DFT results

At the MACE-MPA-0 (machine-learned potential) level, the (11-20) surface of layered LiRhO2 (R-3m) (4.6 Å film) shows a surface formation energy of 1.60 J m⁻².
According to r2SCAN+rVV10, the (11-20) facet of BaVF₆ (R-3m) (thickness t = 3.7 Å) (remark: doubtful: it includes the strain energy of another functional's geometry) has a surface formation energy of 0.41 J m⁻².